Simulation summary

| Compound | Space group | Case | Functional | Remark | Result |
|---|---|---|---|---|---|
| monoclinic hafnium dioxide | P2_1/c, no. 14 | nearest-neighbor La(Hf)–W(Hf) pair, charge 0, spin 1/2, about C1 symmetry, nucleus: W with 7 O at 1.92 to 2.23 Å, part of the defect and with the most spin | PBEsol on HSE06 geometries | - | net spin within the atom's Voronoi cell 0.664 electrons |
| α-cristobalite SiO2(101) with 4.9 single silanols per nm² | - | reaction O-H* + BF3 → O-BF2* + HF (first ligand exchange), 1.63 nm² cell | RPBE//r2SCAN+rVV10 | r2SCAN+rVV10 missed its lab check on barriers | Ea (from the adsorbed state) 0.80 eV; relative energy of the TS (separated reactants = 0) 0.71 eV; reverse barrier from the adsorbed products 0.80 eV; overall activation energy (maximum energy increase from any state to any later state, including desorption) 0.80 eV |
| amorphous phase of InGaZnO4 (3 K/ps quench) | - | 10 O atoms (those within 4 Å of the defect) at an O vacancy (charge 0; the missing O was bonded to 2 In and 1 Ga; nearest metals In at 1.4 Å, In at 2.3 Å, Ga at 2.4 Å, In at 3.1 Å and Zn at 3.2 Å) | r2SCAN | not checked against measurements; a learned potential made the glass | mean O 1s binding energy shift in the initial-state approximation, relative to the same atoms without the defect 0.05 eV |
| Cu6Sn5 | C2/c, no. 15 | η′-phase structure, axes b < c < a, β = 98°, in shear on (110) along [-110], other stresses relaxed | RPBE | - | true shear stress at a shear strain of 19.2% 4.57 GPa; true shear stress at a shear strain of 20.1% 4.49 GPa; true shear stress at a shear strain of 21% 4.12 GPa |
| amorphous In2O3 | - | O atom (bonded to 4 In; 2.75 Å from the defect) at an O vacancy holding one H (charge +1; as H on metal; the missing O was bonded to 4 In; nearest metals In at 2.1 Å, In at 2.1 Å, In at 2.4 Å, In at 2.5 Å and In at 3.5 Å) | r2SCAN | not checked against measurements; a learned potential made the glass; without the cell's charged background, about 0.2 eV higher per unit of positive charge; with the core hole its sign may differ | O 1s binding energy shift without final-state effects, relative to the O average in the defect-free film 0.12 eV; change in the atom's initial-state O 1s binding energy on introducing the defect 0.26 eV |
| reaction Ni(CH2CHCH2)(Cp)* + H* → Ni(Cp)* + CH3CHCH2* on Ni/Si-terminated NiSi(010) (axes b < a < c) | - | - | harmonic transition-state theory on optB88-vdW//rev-vdW-DF2 | the same calculation in rev-vdW-DF2 missed its lab check on barriers; a lower path, on which other bonds change too, may exist; the barrier may be far too high, as the path may not begin at the reactant's lowest pose; only an estimate, as no saddle converged | base-10 logarithm of the per-site forward rate constant in s⁻¹ at 200 °C and unit coverages 2.2; base-10 logarithm of the per-site forward rate constant in s⁻¹ at 300 °C and unit coverages 4.2; base-10 logarithm of the per-site forward rate constant in s⁻¹ at 400 °C and unit coverages 5.6; common logarithm of the rate constant of the back reaction in s⁻¹ per site, at 300 °C and unit coverages -10.0 |
| α-gallium(III) nitride | - | nearest-neighbor B(Ga)–Be(Ga) pair, charge 0, spin 1/2, about Cs symmetry, nucleus: Ga with 4 N at 1.94 to 1.98 Å, 4.02 Å from the atom with the most spin, mean of 2 alike | HSE06 | the isotropic part lacks core polarization | principal value of A(⁶⁹Ga) closest to zero 0.68 MHz; intermediate-magnitude principal value of the ⁶⁹Ga hyperfine tensor 1.01 MHz; ⁶⁹Ga principal hyperfine coupling constant (largest in magnitude) 8.56 MHz |
| 5-layer stack of H-MoTe2 in AbA BcB CaC BcB AbA stacking | - | sites lettered from the bottom, anions in capitals | LDA | not checked against measurements; the LDA lacks long-range dispersion | per-interface interlayer cohesive energy 13.65 meV/Å² |
| otherwise hydrogen-covered (11-20) face of 4H-SiC | - | reaction AlCl3(g) → AlCl2* + Cl* (dissociative adsorption; AlCl2 goes to the C atom and Cl to the Si atom) at two bonded surface atoms (bare Si and bare C), 1.07 nm² cell | r2SCAN+rVV10 | - | length of the newly formed Al–C bond in the product 2.01 angstrom; length of the newly formed Cl–Si bond in the product 2.10 angstrom |
| *Al(C2H5) → *Al + *C2H5 on RuAl(110), Al/Ru-terminated | - | - | optB88-vdW//rev-vdW-DF2 | the same calculation in rev-vdW-DF2 missed its lab check | Ea from the adsorbed reactant 0.90 eV |
| Ga7AlAs8 | F-43m, no. 216 | Cu(Ga) defect, an ordered alloy, on the 4a site with 4 As neighbours at a mean 2.46 Å | r2SCAN with HSE06 band edges | this method missed its lab check | highest stable charge state 0.00 e; lowest value of q among the stable charge states -2 e |
| isolated Ga adatom on Cu(110) | - | - | PBEsol | the same calculation in r2SCAN+rVV10 missed its lab check on barriers | hopping diffusion barrier E_hop along the lowest-barrier direction 0.258 eV; Ed (hopping, second easiest direction) 0.896 eV; Ea (exchange mechanism, adatom with surface atom) 0.306 eV |